First-principles data

1. triclinic AuSb₂Xe₂F₁₂ (space group P1̄, No. 2): r2SCAN+rVV10 m_e* at 14° from [011̄] 16 m₀